DFT results

With r²SCAN, we obtain for BaMg(BF4)F3 (#148) a total magnetic moment per atom of 0.00 Bohr magnetons per atom.
With r²SCAN, we obtain for NiRuF8 (#12) (remark: the magnetic order is undecided) a total magnetic moment per atom of 0.00 Bohr magnetons per atom.
With PBE, we obtain for Ti3Sb (#225) a total magnetic moment per atom of 0.14 Bohr magnetons per atom.
Calculations on tetragonal YOCl (#129) with r2SCAN+rVV10 yield a total magnetic moment per atom of 0.00 Bohr magnetons per atom.
Calculations on PdThS2 (#62) with r²SCAN yield a total magnetic moment per atom of 0.00 Bohr magnetons per atom.
Calculations on Ba3Tm2O6 (#12) with HSE06 (remark: 4f moments left out) yield a total magnetic moment per atom of 0.00 Bohr magnetons per atom.
Calculations on Tm3O3(BO3) (R-3) with PBE (remark: 4f moments left out) yield a total magnetic moment per atom of 0.00 Bohr magnetons per atom.
With PBE, we obtain for Ni2MnGa (#139) a total magnetic moment per atom of 1.03 Bohr magnetons per atom. In the lab, Ni2MnGa (phase not stated) shows a saturation moment per atom of 1.04 μB (ground-state moment).
Calculations on Mn3Cr2I12 (#148) with r2SCAN+U+rVV10 yield a total magnetic moment per atom of 1.24 Bohr magnetons per atom.
With r²SCAN, we obtain for Cs3Al2TaO7 (#194) a total magnetic moment per atom of 0.00 Bohr magnetons per atom.
With r²SCAN, we obtain for TlSr3Fe2O8 (Pmm2) a total magnetic moment per atom of 0.00 Bohr magnetons per atom.
Calculations on NaNiF6 (#148) with r2SCAN+U yield a total magnetic moment per atom of 0.12 Bohr magnetons per atom.